Calculated properties

1. orthorhombic perovskite BaTiO3, -1% isotropic strain within the (010) plane: PBEsol calculated minimum direct band gap 2.448 eV [measured: unstrained BaTiO3 (tetragonal, P4mm): smallest direct gap 3.13 eV (single crystal, 298 K, from k^2 extrapolation, optical absorption edge)]
2. wolframite InTaO4 in P2/c, keeping the YTaO4 lattice: LAK calculated minimum direct band gap 3.988 eV
3. HgZn4Se4Te in Imm2: HSE06 calculated minimum direct band gap 1.308 eV
4. Ga3Al3P4As2 in Pmm2, -1% uniaxial deformation along [010]: r²SCAN calculated minimum direct band gap 1.855 eV
5. trigonal Te: GW (G0W0 from PBE) calculated minimum direct band gap 0.485 eV [measured: band gap 0.33 eV (0 K)]
6. SnZr2SiO8 in Cmm2: HSEsol calculated minimum direct band gap 4.464 eV
7. SrSnHf2O6 in P4/mmm, at 4 GPa: HSE06@PBE calculated minimum direct band gap 4.249 eV
8. Cs2RbTaSe8 in I-42m: PBE calculated minimum direct band gap 0.867 eV
9. Zn4SeTe3 in P3m1: HSE06+D3(BJ) calculated minimum direct band gap 1.647 eV
10. Sn2GeSiO8 in P2/m: PBE calculated minimum direct band gap 1.170 eV
11. RuSe2 in Pnnm, -0.8% uniaxial deformation along [010]: PBEsol calculated minimum direct band gap 1.121 eV
12. ZrSeTe, nanosheet: HSE06 calculated minimum direct band gap 1.209 eV
13. SnGeSe4, sheet: PBE calculated minimum direct band gap 0.422 eV
14. In3B4N7 in Cm, at 2 GPa: rVV10 calculated minimum direct band gap 2.047 eV
15. Mo3Se5S, nanosheet, both in-plane lattice constants changed by +0.75%: PBEsol calculated minimum direct band gap 1.422 eV
16. BiIn2GaO6 in R3: HSE06@PBE calculated minimum direct band gap 3.466 eV
17. BaPbZr2O6 in Pmm2: HSE06@PBE calculated minimum direct band gap 4.909 eV
18. MgGeAs2 in Pna21: PBE0@PBE calculated minimum direct band gap 2.159 eV
19. Li2SeO4 in Cmcm: HSE06@PBE calculated minimum direct band gap 5.776 eV
20. NaCl-type SrO, at 8 GPa: HSE06@PBE calculated minimum direct band gap 5.029 eV [measured: SrO (NaCl structure, Fm-3m) at ambient pressure: smallest direct gap 5.79 eV (2 K, at X)]
21. MgSiO3 in C2/m: LDA calculated minimum direct band gap 4.350 eV [measured: MgSiO3 (enstatite, Pbca): band gap 8.8 eV (300 K, normal-incidence specular reflectance)]
22. Pb2Hg2S3Se in P3m1: PBEsol calculated minimum direct band gap 0.221 eV
23. GaAlAsSb in R3m, at 2 GPa: PBE calculated minimum direct band gap 0.425 eV
24. BC2N in P2221, +2% uniaxial strain along [001]: HSE06@PBE calculated minimum direct band gap 3.515 eV